NaCl (100) [Fm-3m]/InN (10-10) [P6$_{3}$mc] interface
functional: r2SCAN+rVV10
work of separation per unit area: 0.528 J m⁻²
minimum distance across the interface d$_{min}$: 2.43 Å
interface dipole: -0.887 eV

Yb on BeTe(001)
functional: r2SCAN
areal energy density of the interface: -2.12 J m⁻²

Cd$_{12}$CaTl$_{7}$Te$_{8}$F$_{17}$ (Imm2)
functional: r2SCAN+rVV10
ΔE$_{f}$: -1.7 eV/atom

film of rhombohedral BaSiF₆(112̄0) on cubic Rb₂PtCl₆(111)
functional: r2SCAN+rVV10 with HSE06 band edges
valence band step from Rb$_{2}$PtCl$_{6}$ to BaSiF$_{6}$: -2.66 eV
conduction band step from Rb$_{2}$PtCl$_{6}$ to BaSiF$_{6}$: 4.64 eV

cubic ScF₃(110) on a rhombohedral BaSnF₆(011̄2) substrate
functional: r2SCAN+rVV10
work of separation per unit area: 0.944 J m⁻²
minimum distance across the interface d$_{min}$: 2.09 Å
interface dipole: 1.64 eV

junction between Ge and GaSb$_{0.5}$P$_{0.5}$, pseudomorphic on GaAs(110)
functional: HSE06 with spin–orbit coupling
remark: this method failed a lab check: barrier for electrons
conduction band step from Ge to GaSb0.5P0.5: 0.155 eV

R-3 ZnSnF6(01-12) on P63/mmc CuAlO2(11-20)
functional: r2SCAN+rVV10
work of separation per unit area: 0.650 J m⁻²
minimum distance across the interface d$_{min}$: 1.84 Å
interface dipole: 1.03 eV

P42/mnm GeO2(100) on Fd-3m Ge(100)
functional: r2SCAN+rVV10 with HSE06 band edges
valence band step from Ge to GeO$_{2}$: -3.35 eV
conduction band step from Ge to GeO$_{2}$: -0.276 eV
observed: the interface of Ge with GeO2: valence band offset 3.8 eV (Ge's edge is the higher), conduction band offset 0.6 eV (GeO2's edge is the higher)

Im-3m V(110) on R3m GeTe(11-20)
functional: r2SCAN+rVV10
remark: this method failed a lab check: work of separation
work of separation per unit area: 2.75 J m⁻²

Li$_{3}$Sb (110) [Fm-3m]/BeSe (110) [F-43m] interface
functional: r2SCAN+rVV10
work of separation per unit area: 0.421 J m⁻²
minimum distance across the interface d$_{min}$: 2.51 Å
interface dipole: -0.258 eV

Fm-3m NaF(100) on I4/mcm Ba3SiO5(001)
functional: r2SCAN+rVV10 with HSE06 band edges
valence band step from Ba$_{3}$SiO$_{5}$ to NaF: -5.26 eV
conduction band step from Ba$_{3}$SiO$_{5}$ to NaF: -1.36 eV

In$_{3}$CdGeN$_{5}$ (P2$_{1}$)
functional: HSE06
HSE06 minimum direct CB1–CB2 splitting near the CBM: 1.72 eV
minimum direct CB1–CB2 splitting near the CBM (HSE06, up to 5 eV): 1.72 eV

junction between Ga$_{0.75}$In$_{0.25}$N and Ga$_{0.3125}$Al$_{0.6875}$N, pseudomorphic on GaN(0001)
functional: HSE06 with spin–orbit coupling
remark: this method failed a lab check: barrier for holes
valence band step from Ga0.3125Al0.6875N to Ga0.75In0.25N: 0.671 eV

SrTiO$_{3}$ (110) [Pm-3m] on Bi$_{2}$SiO$_{5}$ (110) [Cmc2$_{1}$]
functional: r2SCAN+rVV10 with HSE06 band edges
valence band step from Bi$_{2}$SiO$_{5}$ to SrTiO$_{3}$: -0.177 eV
conduction band step from Bi$_{2}$SiO$_{5}$ to SrTiO$_{3}$: -0.579 eV

Gd$_{3}$NbO$_{7}$ (010) [Cmcm] on ZrO$_{2}$ (001) [P4$_{2}$/nmc]
functional: r2SCAN+rVV10 with HSE06 band edges
remark: 4f levels left out
valence band step from ZrO$_{2}$ to Gd$_{3}$NbO$_{7}$: 2.35 eV
conduction band step from ZrO$_{2}$ to Gd$_{3}$NbO$_{7}$: 0.913 eV

I4/mmm In(101) on P63mc MgTe(10-10)
functional: r2SCAN+rVV10
minimum distance across the interface d$_{min}$: 3.00 Å
interface dipole: -0.722 eV